monoclinic In₄Se₃S (space group Pm) was studied in MACE-MPA-0+D3(BJ) (machine-learned potential), where its enthalpy of formation equals -0.53 eV/atom.